Simulation summary

Crystal  Case  Theory  Shortest bond from adsorbate O to surface Ru [Å]  Longest O-C bond length within the adsorbate [Å]  C-H bond length within the adsorbate [Å]  O-H bond length within the adsorbate [Å]
HCOOH adsorbed on (0001)-oriented ruthenium after prior adsorption of 1.9 C₅H₅ groups per nm²  surface cell area 1.59 nm²  rev-vdW-DF2  2.20  1.31  1.10  1.05